1. VTiSi2 in Cmmm, Mn substituting for V, 1 in 8: DFT (PBEsol) density of states within about 0.4 eV of the Fermi energy 0.715 states/eV per atom, DOS spin polarization near E<sub>F</sub> 0.72 %, net spin magnetisation per cell 2.551 μ_B, maximum atom-resolved spin moment 2.105 μ_B
2. TaNbRu<sub>2</sub> in P4/mmm, no. 123, at a (001) biaxial strain of -0.8%: vdW-DF-C09 density of states within about 0.4 eV of the Fermi energy 0.817 states/eV per atom
3. Si<sub>2</sub>CGe in P3m1, no. 156, neutral interstitial fluorine atom (F<sub>i</sub>), supercell size: 36 atoms: DFT (LDA) density of states within about 0.4 eV of the Fermi energy 0.182 states/eV per atom
4. Ta<sub>2</sub>W<sub>3</sub>C<sub>2</sub>N<sub>3</sub> in P3m1, no. 156, substitutional hydrogen impurity at the nitrogen site (H<sub>N</sub>) (site 1 of 3), 16.7% H doping: PW91 density of states within about 0.4 eV of the Fermi energy 0.208 states/eV per atom
5. AuCu3-type LuGa<sub>3</sub>, neutral lutetium-on-gallium antisite defect (Lu<sub>Ga</sub>), supercell size: 32 atoms: DFT (LDA) density of states within about 0.4 eV of the Fermi energy 0.373 states/eV per atom
6. Ge<sub>7</sub>C in P-43m, no. 215: DFT (PBE) density of states within about 0.4 eV of the Fermi energy 0.129 states/eV per atom, G<sub>H</sub> 48.07 GPa, VRH-averaged elastic modulus E 118.0 GPa, maximum zone-centre vibrational frequency of the computational cell 469.5 cm⁻¹, mixing energy relative to C and Ge in the Fd-3m structure 304.7 meV per atom, Poisson's ratio from the Hill-averaged bulk and shear moduli 0.227
7. LaIBr in P-6m2, no. 187: DFT (LDA) (remark: doubtful) density of states within about 0.4 eV of the Fermi energy 0.856 states/eV per atom
8. Ti<sub>3</sub>W<sub>3</sub>Sb<sub>2</sub> in R32, no. 155, neutral titanium-on-antimony antisite defect (Ti<sub>Sb</sub>), supercell size: 32 atoms: DFT (r2SCAN) density of states within about 0.4 eV of the Fermi energy 0.616 states/eV per atom
9. MgB2Si2 in Pnnm: DFT (PBEsol) density of states within about 0.4 eV of the Fermi energy 0.280 states/eV per atom
10. Sn<sub>3</sub>SiGe<sub>3</sub>C in P3m1, no. 156: SCAN density of states within about 0.4 eV of the Fermi energy 0.253 states/eV per atom
11. B2 AuMg, neutral magnesium vacancy (V<sub>Mg</sub>), supercell size: 32 atoms: DFT (PBEsol) density of states within about 0.4 eV of the Fermi energy 0.274 states/eV per atom
12. A15 Nb3Ga in Pm-3n, Al substituting for Ga, 12.5% Al: DFT (PBEsol) density of states within about 0.4 eV of the Fermi energy 1.242 states/eV per atom
13. SiSn in I-4m2, Ga substituting for Sn (next to 2 Si and 2 Sn), 16.7% Ga: DFT (PBEsol) density of states within about 0.4 eV of the Fermi energy 0.188 states/eV per atom
14. TaNbCN in R3m, no. 160, neutral interstitial oxygen atom (O<sub>i</sub>), supercell size: 28 atoms: DFT (PBEsol) density of states within about 0.4 eV of the Fermi energy 0.306 states/eV per atom
15. VMn<sub>2</sub>Al in Fm-3m, no. 225, substitutional nickel impurity at the aluminum site (Ni<sub>Al</sub>), 25% Ni doping: AM05 (remark: doubtful) density of states within about 0.4 eV of the Fermi energy 0.939 states/eV per atom, DOS spin polarization near E<sub>F</sub> -26.34 %, net spin magnetisation per cell 12.8 μ_B, maximum atom-resolved spin moment 2.106 μ_B
16. SnSi<sub>3</sub>C<sub>2</sub>Ge<sub>2</sub> in P3m1, no. 156, substitutional indium impurity at the tin site (In<sub>Sn</sub>), 1 out of 4: RPBE (remark: doubtful) density of states within about 0.4 eV of the Fermi energy 0.101 states/eV per atom
17. MgGa<sub>3</sub> in P6<sub>3</sub>/mmc, no. 194, neutral magnesium-on-gallium antisite defect (Mg<sub>Ga</sub>), supercell size: 24 atoms: DFT (PBEsol) (remark: doubtful) density of states within about 0.4 eV of the Fermi energy 0.398 states/eV per atom
18. Ti<sub>4</sub>V<sub>3</sub>MoN<sub>4</sub> in Pmm2, no. 25: AM05 density of states within about 0.4 eV of the Fermi energy 0.693 states/eV per atom
19. Al<sub>2</sub>Rh in P4/mmm, no. 123: WC density of states within about 0.4 eV of the Fermi energy 0.385 states/eV per atom
20. Sn4Si4C5Ge3 in Pm: DFT (PBEsol) density of states within about 0.4 eV of the Fermi energy 0.159 states/eV per atom
21. TaW3Si8 in Fmmm, Al substituting for Si (next to 5 Si, 1 Ta and 4 W), 1 in 16: DFT (r2SCAN) density of states within about 0.4 eV of the Fermi energy 0.237 states/eV per atom
22. tetragonal Fe<sub>2</sub>B in I4/mcm, no. 140, substitutional manganese impurity at the iron site (Mn<sub>Fe</sub>), 1 out of 16: DFT (PBEsol) density of states within about 0.4 eV of the Fermi energy 0.914 states/eV per atom, DOS spin polarization near E<sub>F</sub> -0.73 %, net spin magnetisation per cell 24.52 μ_B, maximum atom-resolved spin moment 1.728 μ_B
23. Al<sub>3</sub>B<sub>3</sub>N<sub>3</sub>SbP<sub>2</sub> in P-62m, no. 189: DFT (LDA) (remark: doubtful) density of states within about 0.4 eV of the Fermi energy 0.054 states/eV per atom
24. ZrMoTe<sub>4</sub> in P2<sub>1</sub>/m, no. 11: DFT (PBEsol) density of states within about 0.4 eV of the Fermi energy 0.457 states/eV per atom